Calculated properties

compound; symmetry; system; method; density of states N(E) averaged over approximately EF ± 0.4 eV [states/eV per atom]
Pt4S2Se5Te; P3m1; +1.5% biaxial strain in the (0001) plane; r2SCAN+rVV10; 0.264